Task: estimate the LDA result for Co2Pd2Ag5Sn3 [P3m1] (remark: doubtful: it includes the strain energy of another functional's geometry).
Answer: energy of mixing ΔE$_{mix}$ (reference states: Co$_{4}$Ag$_{5}$Sn$_{3}$ and Pd$_{4}$Ag$_{5}$Sn$_{3}$, both in space group P3m1) 14.84 meV atom⁻¹